With r2SCAN+rVV10, we obtain for a rearranged form of amorphous InGaZnO4 with OH, after adsorbing 6.9 HCl per nm² (1.16 nm² cell) (remark: a rebuilt layer, which a real surface needn't reach; from a provisional projection; one patch of a glass that a learned potential made) an initial mean ICOHP of intact In–O backbonds, surface In later bonded to 1 added Cl of -3.54 eV and an ICOHP_avg,after of retained In–O back bonds for surface In coordinated by 1 added Cl of -3.38 eV.
Calculations on α-quartz SiO2(0001) with 9.7 geminal silanols per nm², after adsorbing 1.4 HF per nm² (1.44 nm² cell) with r2SCAN+rVV10 (remark: from a provisional projection) yield an initial mean ICOHP of intact Si–O backbonds, surface Si later bonded to 1 added F of -8.92 eV and an ICOHP_avg,after of retained Si–O back bonds for surface Si coordinated by 1 added F of -9.14 eV.
With r2SCAN+rVV10, we obtain for HF-treated amorphous HfO2 (bare before treatment, 5.0 HF/nm² adsorbed) (1.20 nm^2 surface supercell) (remark: a rebuilt layer, which a real surface needn't reach; from a provisional projection; one patch of a glass that a learned potential made) an initial mean ICOHP of intact Hf–O backbonds, surface Hf later bonded to 2 added F of -5.62 eV and an ICOHP_avg,after of retained Hf–O back bonds for surface Hf coordinated by 2 added F of -4.34 eV.
Calculations on rearranged OH-terminated amorphous Al2O3 with 3.6 OH/nm² replaced by F (1.11 nm^2 surface supercell) with r2SCAN+rVV10 (remark: a rebuilt layer, which a real surface needn't reach; from a provisional projection; one patch of a glass that a learned potential made) yield an initial mean ICOHP of intact Al–O backbonds, surface Al later bonded to 2 added F of -6.05 eV and an ICOHP_avg,after of retained Al–O back bonds for surface Al coordinated by 2 added F of -5.57 eV.
Calculations on initially bare bixbyite In2O3(111), after adsorbing 6.8 HBr per nm² (1.78 nm² cell) with r2SCAN+rVV10 (remark: a rebuilt layer, which a real surface needn't reach; from a provisional projection) yield a mean ICOHP in the unmodified structure for the back bonds to O that remain intact when surface In binds 3 added Br and is lifted of -4.16 eV and a bond-averaged ICOHP after modification between a lifted surface In bound to 3 added Br and the O neighbours to which it is still back-bonded of -3.68 eV.
With r2SCAN+rVV10, we obtain for initially bare wurtzite ZnO(10-10) with 4.5 O/nm² each replaced by 2 Br (1.34 nm^2 surface supercell) (remark: a rebuilt layer, which a real surface needn't reach; from a provisional projection) an initial mean ICOHP of intact Zn–O backbonds, surface Zn later bonded to 1 added Br of -2.19 eV and an ICOHP_avg,after of retained Zn–O back bonds for surface Zn coordinated by 1 added Br of -2.10 eV.